At the r²SCAN level, the YMgAl (0001) surface (P-62m, No. 189) (top layer Y3Al, then Mg3Al2 and, on the other side, top layer Mg3Al2, then Y3Al) shows a mean surface excess energy per unit area of 1.37 J/m^2 and an average isotropic surface stress (positive = tensile) of 0.2 N/m. According to r²SCAN, the CaNbO3 (10-11) surface (R3c, No. 161) (top layer half a layer of O, then Nb, O and Ca and, on the other side, top layer half a layer of O, then O and Ca) has a mean surface excess energy per unit area of 1.41 J/m^2 and an average isotropic surface stress (positive = tensile) of 0.9 N/m. According to r²SCAN, the Y2Mn2Si2C (100) surface (C2/m, No. 12) (top layer Y, then C and, on the other side, top layer Si, then Mn) has a mean surface excess energy per unit area of 1.88 J/m^2 and an average isotropic surface stress (positive = tensile) of 0.8 N/m. At the r²SCAN level, the (101) surface of Hf2PdSb3 (P-4m2) (ending in Sb over Pd and, on the other side, ending in Sb over Sb and Hf) shows a mean surface excess energy per unit area of 1.13 J/m^2 and an average isotropic surface stress (positive = tensile) of 0.6 N/m.